According to HSE06 on r2SCAN geometries, heavily titanium-doped 3C-SiC (F-43m, doping concentration 1.5×10²¹ cm⁻³, 3.12% C-site substitution) (periodic array of neutral dopants, at the undoped r2SCAN lattice, site symmetry 3m, no spin-orbit coupling) (remark: not checked against measurements) has a computed mean energy of the third-lowest impurity band in the gap (above the valence band edge) of 2.03 eV, a computed bottom of the third-lowest impurity band in the gap (above the valence band edge) of 1.68 eV, a computed top of the third-lowest impurity band in the gap (above the valence band edge) of 2.10 eV, a filling of the third-lowest impurity band in the gap of 100 %, a share on Ti of the third-lowest impurity band in the gap of 43 % and a share on Ti's neighbors of the third-lowest impurity band in the gap of 23 %.